Simulation summary

amorphous InGaZnO4 of low density (4.75 g/cm³), O atom (neighbours Zn at 1.91 Å (which has 4 O), In at 2.07 Å (4 O), In at 2.20 Å (5 O); 2.87 Å from the defect) at an O vacancy (charge 0; the missing O was bonded to 3 In; nearest metals In at 1.8 Å, In at 1.9 Å, In at 2.3 Å, Ga at 3.2 Å and Zn at 3.6 Å) by r²SCAN (remark: such values missed their lab check; a learned potential made the glass) => ¹⁷O NMR quadrupolar coupling parameter C_Q 4.74 MHz, electric field gradient asymmetry parameter 0.63